{"compound": "hydroxylated wurtzite ZnO(0001), with 5.6 bridging OH per nm²", "system": "surface Zn atom (bonded to 4 O, and to Cl of the adsorbate; 1.2 Å below the adsorbate-free surface's top heavy atom) beside reacted TaCl5 (split into Cl4Ta (on O and Zn) and Cl (on Zn)), coverage 0.92 per nm²", "method": "r²SCAN ΔSCF on r²SCAN+rVV10 geometries", "remark": "its lab check passed, but had no case like this; the slab has an unscreened polarization field; the slab's own field lowers the top's lines by roughly 0.2 eV against the substrate's; other products may be lower", "Zn 2p3/2 core-level shift with respect to the substrate line [eV]": 0.29, "Zn 2p3/2 core-level shift excluding final-state screening, relative to the same line of the substrate [eV]": 0.02}
{"compound": "fluorine-passivated Si(100)-2×1 surface with one fluorine atom on each dimer atom", "system": "etch step (*Si)2SiF2 + Br2(g) → (*Si)SiBrF2 + *SiBr (Br2 breaking the Si-Si back bond; once the site has reacted with 1 F2), 1.18 nm² surface cell", "method": "r²SCAN+rVV10", "ZPE correction to E_a (adsorbed state → TS) [eV]": -0.01, "zero-point energy correction to the TS energy with respect to the isolated reactants [eV]": 0.00, "ZPE correction to the reactant adsorption energy [eV]": 0.01, "ZPE correction to ΔE_rxn (product relative to separated reactants) [eV]": 0.03}
{"compound": "gaseous GeHMe2Cl", "system": "name: chlorodimethylgermane", "method": "binary-encounter-Bethe (BEB) theory on G0W0 levels//ωB97X-D3(BJ)", "remark": "not checked against measurements", "electron energy E_max at peak ionization cross section [eV]": 67}
{"compound": "CuCl2(001)", "system": "reaction Cu(dmpe)* + 2 Cl* → Cu vacancy + CuCl2(dmpe)(g) (dmpe = 1,2-bis(dimethylphosphino)ethane) at a top Cu atom (originally bonded to 4 Cl), 1.67 nm² surface cell", "method": "RPBE//r²SCAN+rVV10", "remark": "not checked against measurements; a lower magnetic state may exist; a state may be metastable; its electronic state is in doubt", "E_des of the etch product [eV]": 0.29}
{"compound": "zinc-blende gallium antimonide", "system": "point defect O_Sb, spin state with total moment 1 μB for defect charge 0 and 0 μB for defect charge -1, metastable form of the defect at charge -1", "method": "HISS + one-dimensional multiphonon theory with HSE06 coupling", "remark": "one charge is never the lowest (negative U); such values missed their lab check badly, and real capture can be far faster", "electron-capture cross section of the 0 charge state at 300 K, direct multiphonon process [cm²]": 1.9e-13}
{"compound": "N2H4(ads) → NH2NH(ads) + H(ads) on Mo(321) at a CO precoverage of 9.0 nm⁻²", "system": "surface cell area 1.11 nm²", "method": "harmonic transition-state theory on RPBE//rev-vdW-DF2", "remark": "the layer has a lower arrangement that the search missed; counts from the reactant's rearranged layer; the search may have missed a lower arrangement of the layer; any barrier to entering the layer is left out", "log10 of the unblocked reaction probability per gas-surface encounter at 300 °C (no blocking by the layer)": -4.3}
{"compound": "P-for-Si substitutional defect at the coincidence heterointerface between C54 TiSi2(001) and Ti-terminated TiN(111)", "system": "1.38 nm² per solute atom, 7:19 coincidence of surface unit cells, 4.2° in-plane rotation, strain in TiN of -3.1% and -3.6%, a-axis shortest and c-axis longest", "method": "PBEsol", "remark": "not checked against measurements; an idealized interface, with no sites tried inside the TiN; the host has moments that may be an artifact; the interface was relaxed in a higher electronic state", "segregation energy at the most stable site, relative to a substitutional site in bulk TiSi2 (negative = favorable segregation) [eV]": -0.53}
{"compound": "orthorhombic hafnium oxide", "space_group": "Pca21, orthorhombic", "system": "nearest-neighbor Si_Hf–La_Hf pair, charge 0, spin 1/2, about C1 symmetry, nucleus: O with 1 O at 2.09 Å and 3 Hf at 2.14 to 2.23 Å, with the most spin", "method": "r²SCAN on HSE06 geometries", "remark": "a lower, rearranged state exists; the electron may be partly the host's own", "oxygen-17 quadrupole coupling constant (QCC) [MHz]": -9.38, "∫(ρ↑ − ρ↓) dV over the atom's Voronoi cell [electrons]": 0.588}